tetragonal Zr2CN [P4/mmm] ((100) plane strained biaxially by -1.5%) was studied in PET-MAD-S 1.6 (machine-learned potential), where its minimum optical phonon frequency ω_min at the Γ point (imaginary modes negative) equals 194.1 cm⁻¹. Within GFN1-xTB (tight binding), W3NbS8 [P-6m2] is found to have a minimum optical phonon frequency ω_min at the Γ point (imaginary modes negative) of 12.26 cm⁻¹. Within DFT-r2SCAN, tetragonal hafnium titanate (HfTiO4) [P4/mmm] is found to have a minimum optical phonon frequency ω_min at the Γ point (imaginary modes negative) of -318.3 cm⁻¹, a direction-averaged optical dielectric constant of 6.886 and a polarization-averaged long-wavelength refractive index of 2.624. Experimentally, HfTiO4 (orthorhombic, Pbcn) has a refractive index of 2.2 (film, at 550 nm, annealed, XPS Hf:Ti 0.38:0.62). Within MACE-MPA-0 (machine-learned potential), orthorhombic Pt5NiGe3Si [Amm2] is found to have a minimum optical phonon frequency ω_min at the Γ point (imaginary modes negative) of 40.28 cm⁻¹. rhombohedral In4Ga3As7 (indium gallium arsenide) [R3m] (29% unlike-species pairs, R3m ordering) was studied in SevenNet-l3i5 (machine-learned potential), where its minimum optical phonon frequency ω_min at the Γ point (imaginary modes negative) equals 25.76 cm⁻¹. tetragonal NaScN2I2 [P4/mbm] was studied in PET-OMat-S (machine-learned potential), where its minimum optical phonon frequency ω_min at the Γ point (imaginary modes negative) equals 26.37 cm⁻¹. Within SevenNet-0 (machine-learned potential), cubic perovskite caesium cadmium fluoride [Pm-3m] (under biaxial strain of +2% in the (001) plane, other dimensions fixed) is found to have a minimum optical phonon frequency ω_min at the Γ point (imaginary modes negative) of 63.17 cm⁻¹. Within PET-OMAD-S (machine-learned potential), orthorhombic HfZr2NbN4 (hafnium zirconium niobium nitride) [Cmmm] is found to have a minimum optical phonon frequency ω_min at the Γ point (imaginary modes negative) of 64.93 cm⁻¹. cubic intermetallic Zn2AgAl [F-43m] was studied in PET-MAD-S 1.6 (machine-learned potential), where its minimum optical phonon frequency ω_min at the Γ point (imaginary modes negative) equals 92.56 cm⁻¹. A two-dimensional crystal of VSSe was studied in DFT-PBE, where its minimum optical phonon frequency ω_min at the Γ point (imaginary modes negative) equals 152.2 cm⁻¹. rhombohedral AsBN2 [R3m] was studied in rev-vdW-DF2, where its minimum optical phonon frequency ω_min at the Γ point (imaginary modes negative) equals 13.25 cm⁻¹. Within vdW-DF, MgI2 [R-3m] (-2.4% biaxial strain in the (0001) plane) is found to have a minimum optical phonon frequency ω_min at the Γ point (imaginary modes negative) of 62.45 cm⁻¹. Within SevenNet-l3i5 (machine-learned potential), rhombohedral IrCo3GeSi3 [R3] (at 5 GPa) is found to have a minimum optical phonon frequency ω_min at the Γ point (imaginary modes negative) of 102.7 cm⁻¹. orthorhombic titanium orthosilicate (TiSiO4) [Cmmm] (+3% strain applied along the [001] axis) was studied in DFT-PBEsol, where its minimum optical phonon frequency ω_min at the Γ point (imaginary modes negative) equals 90.37 cm⁻¹. tetragonal HgZn3S4 (mercury zinc sulfide) [P-4m2] (under biaxial strain of +2.4% in the (001) plane, other dimensions fixed) was studied in DFT-PBEsol, where its minimum optical phonon frequency ω_min at the Γ point (imaginary modes negative) equals 36.12 cm⁻¹. Within MACE-MPA-0 (machine-learned potential), Al2SbBi [R3m] is found to have a minimum optical phonon frequency ω_min at the Γ point (imaginary modes negative) of 49.19 cm⁻¹. Within MACE-MPA-0 (machine-learned potential), MnFePt2Ni4 [C2/m] is found to have a minimum optical phonon frequency ω_min at the Γ point (imaginary modes negative) of 76.90 cm⁻¹. Within DFT-PBEsol, a two-dimensional crystal of arsenic(III) telluride (As2Te3) (uniaxial ε = -1.5% along the shortest lattice translation) is found to have a minimum optical phonon frequency ω_min at the Γ point (imaginary modes negative) of 36.38 cm⁻¹. tetragonal Pb2ZnSSe2 [I-4m2] (at the lattice parameters of Cd2ZnSSe2) was studied in DFT-PBE, where its minimum optical phonon frequency ω_min at the Γ point (imaginary modes negative) equals -85.42 cm⁻¹. Within DFT-PBEsol, cubic LiCaHfNbO6 [F-43m] is found to have a minimum optical phonon frequency ω_min at the Γ point (imaginary modes negative) of -209.4 cm⁻¹. Within DFT-PBEsol, hexagonal barium silicide (BaSi2) [P6/mmm] is found to have a minimum optical phonon frequency ω_min at the Γ point (imaginary modes negative) of -73.68 cm⁻¹. orthorhombic intermetallic Au2Ag7Sn3 [Amm2] was studied in PET-OMAD-S (machine-learned potential), where its minimum optical phonon frequency ω_min at the Γ point (imaginary modes negative) equals 24.41 cm⁻¹. rhombohedral Mg2SnSiO6 [R3] (at the lattice parameters of Mg2GeSiO6) was studied in DFT-PBEsol, where its minimum optical phonon frequency ω_min at the Γ point (imaginary modes negative) equals 208.0 cm⁻¹. Within DFT (LDA), wurtzite zinc(II) oxide is found to have a minimum optical phonon frequency ω_min at the Γ point (imaginary modes negative) of 89.16 cm⁻¹.